Computed values

monoclinic HfO2, Ca–N defect pair (Ca_Hf–N_O), charge 0, spin 1/2, on the O site with 3 Hf at a mean 2.08 Å, about C1 symmetry, nucleus: Ca with 6 O at 2.18 to 2.38 Å and 1 N at 2.43 Å, part of the defect, 2.43 Å from the atom with the most spin / DD-PBE0 on HSE06 geometries / ⁴³Ca quadrupolar coupling constant C_Q -3.89 MHz / site spin magnetisation (Voronoi-cell integration) 0.026 electrons
alpha-Al2O3 (R-3c), Ca–Cl defect pair (Ca_Al–Cl_O), charge +1, spin 1/2, about C1 symmetry, nucleus: Ca with 7 O at 2.09 to 2.86 Å and 1 Cl at 2.51 Å, part of the defect, 4.0 Å from the atom with the most spin / r2SCAN on HSE06 geometries / ⁴³Ca quadrupolar coupling constant C_Q -5.14 MHz / site spin magnetisation (Voronoi-cell integration) 0.017 electrons
beta-Ga2O3 (C2/m), C on O's site next to Ca on Ga's site, charge 0, spin 1/2, on the O site with 3 Ga at a mean 1.91 Å and the Ga site with 6 O at a mean 2.00 Å, about C1 symmetry, nucleus: Ca with 5 O at 2.16 to 2.34 Å and 1 C at 2.58 Å, part of the defect, 2.58 Å from the atom with the most spin / PBEsol on HSE06 geometries / ⁴³Ca quadrupolar coupling constant C_Q -5.28 MHz / site spin magnetisation (Voronoi-cell integration) 0.042 electrons
bixbyite Y2O3, Ca–F defect pair (Ca_Y–F_O), charge +1, spin 1/2, on the Y site with 6 O at a mean 2.28 Å, about C1 symmetry, nucleus: Ca with 5 O at 2.28 to 2.48 Å and 1 F at 2.43 Å, part of the defect, 2.48 Å from the atom with the most spin / DD-PBE0 on HSE06 geometries / ⁴³Ca quadrupolar coupling constant C_Q -4.75 MHz / site spin magnetisation (Voronoi-cell integration) -0.001 electrons